DFT results

compound & symmetry & method & result \\
\hline
TlCaYCl$_{6}$ & P-31c, no. 163 & r2SCAN with spin–orbit coupling & spin-splitting energy ΔE (VB) 0.00 meV; valence-band spin-splitting coefficient α 0.00 eV Å; spin-orbit-induced spin splitting in the conduction band 0.00 meV; spin-splitting parameter α of the conduction band 0.00 eV Å \\
C16H12ClNO2S & Cc & r2SCAN with spin–orbit coupling & spin-splitting energy ΔE (VB) 0.00 meV; spin-orbit-induced spin splitting in the conduction band 0.00 meV \\
Sb(SH)S & Pnma, no. 62 & r2SCAN with spin–orbit coupling & spin-splitting energy ΔE (VB) 0.00 meV; valence-band spin-splitting coefficient α 0.00 eV Å; spin-orbit-induced spin splitting in the conduction band 0.00 meV; spin-splitting parameter α of the conduction band 0.00 eV Å \\
C$_{16}$H$_{12}$CdN$_{6}$O$_{4}$ & C2/c, no. 15 & r2SCAN with spin–orbit coupling & spin-splitting energy ΔE (VB) 0.00 meV; valence-band spin-splitting coefficient α 0.00 eV Å; spin-orbit-induced spin splitting in the conduction band 0.00 meV; spin-splitting parameter α of the conduction band 0.00 eV Å \\
YAgO$_{2}$ & R-3m, no. 166 & r2SCAN with spin–orbit coupling & spin-splitting energy ΔE (VB) 0.00 meV; valence-band spin-splitting coefficient α 0.00 eV Å; spin-orbit-induced spin splitting in the conduction band 0.00 meV; spin-splitting parameter α of the conduction band 0.00 eV Å \\
ScH$_{2}$Cl & R-3m, no. 166 & r2SCAN with spin–orbit coupling & spin-splitting energy ΔE (VB) 0.00 meV; valence-band spin-splitting coefficient α 0.00 eV Å; spin-orbit-induced spin splitting in the conduction band 0.00 meV; spin-splitting parameter α of the conduction band 0.00 eV Å \\
BaGeSe$_{2}$ & C2/c, no. 15 & r2SCAN with spin–orbit coupling & spin-splitting energy ΔE (VB) 0.00 meV; valence-band spin-splitting coefficient α 0.00 eV Å; spin-orbit-induced spin splitting in the conduction band 0.00 meV; spin-splitting parameter α of the conduction band 0.00 eV Å \\
C$_{34}$H$_{24}$Cl$_{2}$O$_{6}$ & P-1, no. 2 & r2SCAN with spin–orbit coupling & spin-splitting energy ΔE (VB) 0.00 meV; valence-band spin-splitting coefficient α 0.00 eV Å; spin-orbit-induced spin splitting in the conduction band 0.00 meV; spin-splitting parameter α of the conduction band 0.00 eV Å \\
Ga$_{2}$(HPO$_{3}$)$_{3}$ (gallium phosphite) & P6$_{3}$/m, no. 176 & r2SCAN with spin–orbit coupling & spin-splitting energy ΔE (VB) 0.00 meV; valence-band spin-splitting coefficient α 0.00 eV Å; spin-orbit-induced spin splitting in the conduction band 0.00 meV; spin-splitting parameter α of the conduction band 0.00 eV Å \\
Na$_{6}$BaI$_{8}$ & Fm-3m, no. 225 & r2SCAN with spin–orbit coupling & spin-splitting energy ΔE (VB) 0.00 meV; valence-band spin-splitting coefficient α 0.00 eV Å; spin-orbit-induced spin splitting in the conduction band 0.00 meV; spin-splitting parameter α of the conduction band 0.00 eV Å \\
Rb$_{4}$AuH$_{3}$ & Pmmm, no. 47 & r2SCAN with spin–orbit coupling & spin-splitting energy ΔE (VB) 0.00 meV; valence-band spin-splitting coefficient α 0.00 eV Å; spin-orbit-induced spin splitting in the conduction band 0.00 meV; spin-splitting parameter α of the conduction band 0.00 eV Å \\
Nb$_{3}$TeI$_{3}$Cl$_{4}$ & P3m1, no. 156 & r2SCAN with spin–orbit coupling & spin-splitting energy ΔE (VB) 0.00 meV; spin-orbit-induced spin splitting in the conduction band 2 meV; spin-splitting parameter α of the conduction band 0.07 eV Å \\